Calculations on CaAg4Sb2 in R-3m with r2SCAN meta-GGA yield an unscreened free-electron (Drude) plasma energy of 2.51 eV, a smallest eigenvalue of the unscreened plasma frequency tensor of 2.44 eV, a lowest plasmon excitation energy of 10.92 eV, a percentage of solar radiation absorbed by an opaque slab of 54 %, a fraction of daylight transmitted by a 10-nm-thick film of 19 % and a width of the hyperbolic region of 0.00 eV.